[PET-OMat-S (machine-learned potential)] trigonal Ti3Cr3C4 [#156]: heat of formation = -0.26 eV/atom
[WC] Pb3HgS4 [P-43m]: calculated energy gap = 0.00 eV
[PBEsol+DMFT] 3R-MoS2 [#160], +6.75% shear strain between [11-20] and [0001]: largest screened d-shell local moment in the paramagnetic phase = 0.006 Bohr magnetons, largest equal-time local magnetic moment of any d shell = 1.719 Bohr magnetons
[PBEsol+D3] monoclinic La4SeS3O4 [#8]: electron band mass = 0.51 m_e
[MACE-MPA-0 (machine-learned potential)] Mn8N [Fm-3m]: G_VRH = 62.55 GPa, isotropic Young's modulus in the Voigt–Reuss–Hill (VRH) scheme = 165.7 GPa, elastic modulus C11 = 204.2 GPa, elastic modulus C12 = 133.9 GPa, elastic modulus C44 = 91.95 GPa, isotropic Poisson ratio (VRH) = 0.325
[PET-OMat-S (machine-learned potential)] Sr12Si3GeO4 [Pm], +3% uniaxial strain along [001], other dimensions held: strain energy per atom = 5.228 meV atom⁻¹, tension-positive uniaxial stress = 2.027 GPa
[MACE-MPA-0 (machine-learned potential)] orthorhombic Cd4SSe3 [#25]: G_VRH = 12.99 GPa, isotropic Young's modulus in the Voigt–Reuss–Hill (VRH) scheme = 35.28 GPa, isotropic Poisson ratio (VRH) = 0.358, speed of sound (longitudinal, polycrystalline) = 3.389 km/s, transverse sound velocity vt of the polycrystalline aggregate = 1.595 km/s, θD from elastic constants = 173.6 K
[BEEF-vdW] rhombohedral Zr2Mo2CrC5 [#160]: magnetic moment = 0.19 μB per atom
[LDA] hexagonal LiO (remark: doubtful): mh* (harmonic average over directions) = 2.351 m_e
[r2SCAN] r-BS [R-3m] (remark: doubtful: it includes the strain energy of another functional's geometry): heat of formation = -0.49 eV/atom
[PBEsol+DMFT] NiSeO3 [Pnma], -4.5% biaxial strain in the (001) plane (remark: not the ground state): calculated energy gap = 4.66 eV
[vdW-DF2] triclinic Ga6AlBN4As4 [#1], +3% biaxial strain in the (001) plane (remark: doubtful: this method may have relaxed the cell to another structure than the given one): strain energy per atom = 13.00 meV atom⁻¹, average of the two in-plane principal stresses (tension taken as positive) = 2.172 GPa